{"compound": "rutile stannic oxide", "space_group": "P4₂/mnm", "system": "Mn replacing Sn, charge -1, spin 2, about C2h symmetry, nucleus: Sn with 6 O at 2.01 to 2.09 Å, 3.16 Å from the atom with the most spin, mean of 2 alike", "method": "hybrid DFT (HSE06)", "remark": "the isotropic part lacks core polarization", "a_iso(¹¹⁹Sn) [MHz]": -47.6, "axial component b of the tin-119 hyperfine tensor (A∥ = A_iso + 2b) [MHz]": -1.51}
{"compound": "beta-gallia", "space_group": "C2/m", "system": "Mg replacing Ga paired with Sn replacing Ga, charge +1, spin 1/2, on the Ga site with 6 O at a mean 2.00 Å and the Ga site with 6 O at a mean 2.00 Å, about C1 symmetry, nucleus: Sn with 6 O at 1.99 to 2.11 Å, part of the defect, 4.82 Å from the atom with the most spin", "method": "DD-PBE0 on HSE06 geometries", "remark": "the isotropic part lacks core polarization", "a_iso(¹¹⁹Sn) [MHz]": 1.30, "axial component b of the tin-119 hyperfine tensor (A∥ = A_iso + 2b) [MHz]": -0.21}